Simulation summary

r2SCAN with the gap of HSE06, with independent particles gives Ag1 Cu1 O3 (space group Cc) (gap: HSE06, wavelength: 365, period: 100, width: 30, height: 150) a film n at 365 nm of 3.76 and a thin-film extinction coefficient (k) at λ = 365 nm of 1.84. r2SCAN, with independent particles gives C1 N2 Re3 W4 (space group P-6m2) (gap: HSE06, wavelength: 365, period: 100, width: 27, height: 150) a film n at 365 nm of 4.00 and a thin-film extinction coefficient (k) at λ = 365 nm of 2.53. r2SCAN+U, with independent particles predicts that Ca1 Cu3 O12 V4 (space group R-3) (gap: HSE06, wavelength: 365, period: 100, width: 30, height: 150) has a film n at 365 nm of 2.74 and a thin-film extinction coefficient (k) at λ = 365 nm of 1.13. r2SCAN, with independent particles gives Ni4Ge5Te3 (space group P-1) (gap: HSE06, wavelength: 365, period: 100, width: 30, height: 150) a film n at 365 nm of 2.58 and a thin-film extinction coefficient (k) at λ = 365 nm of 3.42. r2SCAN+rVV10, with independent particles predicts that Ru1 Se1 Te1 (space group P2₁3) (gap: own, wavelength: 365, period: 100, width: 30, height: 150) has a film n at 365 nm of 4.02 and a thin-film extinction coefficient (k) at λ = 365 nm of 2.70. r2SCAN, with independent particles gives Al1 Rh1 Ru1 Zr1 (space group F-43m) (gap: HSE06, wavelength: 365, period: 100, width: 28, height: 150) a film n at 365 nm of 4.03 and a thin-film extinction coefficient (k) at λ = 365 nm of 2.50. PBEsol, with independent particles predicts that Ge1 Pt1 Te1 (space group Pca2₁) (gap: HSE06, wavelength: 365, period: 100, width: 30, height: 150) has a film n at 365 nm of 2.77 and a thin-film extinction coefficient (k) at λ = 365 nm of 3.66. r2SCAN with the gap of HSE06, with independent particles gives rocksalt PbS (gap: HSE06, wavelength: 365, period: 50, width: 15, height: 150) a film n at 365 nm of 4.65 and a thin-film extinction coefficient (k) at λ = 365 nm of 3.22.